{"formula": "magnesium gallium arsenide (Mg3GaAs)", "sg": "Pm-3m, no. 221", "xc": "RPBE", "Poisson's ratio (Hill average)": 0.331, "longitudinal speed of sound in a polycrystal [km/s]": 4.238, "transverse speed of sound in a polycrystal [km/s]": 2.129, "elastic Debye temperature [K]": 239.4}
{"formula": "LiAlGe", "sg": "F-43m", "xc": "GGA-PBEsol", "Poisson's ratio (Hill average)": 0.169, "longitudinal speed of sound in a polycrystal [km/s]": 6.228, "transverse speed of sound in a polycrystal [km/s]": 3.929, "elastic Debye temperature [K]": 492.6}
{"formula": "B1 indium nitride", "case": "on the lattice of HfN", "xc": "WC", "Poisson's ratio (Hill average)": 0.276, "longitudinal speed of sound in a polycrystal [km/s]": 7.124, "transverse speed of sound in a polycrystal [km/s]": 3.961, "elastic Debye temperature [K]": 583.0, "measured": "unstrained InN (P63mc): Debye temperature 660 K (298 K)"}
{"formula": "HfC (hafnium carbide)", "sg": "Fm-3m, no. 225", "case": "on the lattice of TaC", "xc": "optB88-vdW", "Poisson's ratio (Hill average)": 0.233, "longitudinal speed of sound in a polycrystal [km/s]": 7.009, "transverse speed of sound in a polycrystal [km/s]": 4.138, "elastic Debye temperature [K]": 610.8, "measured": "unstrained HfC (Fm-3m): Debye temperature 549 K (calorimetric, per gram-atom of alloy, low-temperature heat capacity); unstrained HfC (cubic, Fm-3m): Poisson's ratio 0.18"}